DFT results

Within HSE06, ordered Rb2CuSb0.5P0.5 (Amm2, orthorhombic) is found to have a calculated direct band gap of 1.78 eV, a calculated band-gap energy (incl. SOC) of 1.76 eV and a calculated Eg^dir (with SOC) of 1.77 eV.

CaGe(BO3)2 (C2/c, monoclinic) was studied in r2SCAN, where its C46 equals 21.7 GPa.

Rb6AlSb3 (P21/m, monoclinic) was studied in r2SCAN+rVV10, where its density of states effective mass for electrons equals 0.25 m_0, its effective density of states in the conduction band at 300 K equals 3.1e+18 per cm³, its energy of the next conduction band above the lowest one equals 0.66 eV, its effective mass of a hole (m*h) equals 1.7 m_0, its effective hole mass for density of states calculations equals 1.7 m_0 and its 300 K effective density of valence-band states NV equals 5.7e+19 per cm³.

Mn2RhI6 (C2/m, monoclinic) was studied in r2SCAN+U+rVV10, where its electron effective mass m* equals 5.30 m_0.

Within r2SCAN, Ni2CuZn8 (C2/m, monoclinic) is found to have a ratio of absorption cross-section to particle volume for a small sphere suspended in water at wavelengths of 400 to 700 nm of 14 μm²/μm³ and a ratio of absorption cross-section to particle volume for a small sphere suspended in water at wavelengths of 700 to 1350 nm of 4.4 μm²/μm³.

NiSnTe (Pmn21) was studied in r2SCAN, where its DOS(EF) equals 0.37 per eV per atom.

Within r2SCAN, Mg3Rh2PtIn3 (P-62m, hexagonal) is found to have a Rh-4d N(EF) per eV per Rh atom of 0.58, a Pt-5d N(EF) per eV per Pt atom of 0.16, an In-5s N(EF) per eV per In atom of 0.082 and an In-5p N(EF) per eV per In atom of 0.47.

Ra2AcBiO6 (R-3) was studied in r2SCAN, where its calculated density equals 8.95 g cm⁻³.

Mn2CoNi9 (P4/mmm) was studied in r2SCAN, where its shear elastic modulus equals 96.9 GPa, its Young's modulus (Y) equals 249 GPa, its ν equals 0.28, its calculated density equals 8.76 g cm⁻³, its bulk modulus under hydrostatic loading equals 190 GPa and its elastic anisotropy (universal index) equals 1.2.

Within r2SCAN, Y2Pd2Ge (C2/c, monoclinic) is found to have a Bader partial charge averaged over Y sites of 1.66 e, a Bader partial charge averaged over Pd sites of -1.12 e and a Bader partial charge averaged over Ge sites of -1.07 e.

Within r2SCAN, WCo3 (I4/mmm, tetragonal) is found to have a C11 of 381 GPa, a C12 of 223 GPa, a C13 of 202 GPa, a C33 of 416 GPa, a C44 of 187 GPa and a C66 of 212 GPa.

Within r2SCAN, Ti5Ge (P-62m, hexagonal) is found to have a shear elastic modulus of 55.4 GPa, a Young's modulus (Y) of 145 GPa, a ν of 0.30, a calculated density of 5.22 g cm⁻³, a bulk modulus under hydrostatic loading of 123 GPa and an elastic anisotropy (universal index) of 0.33.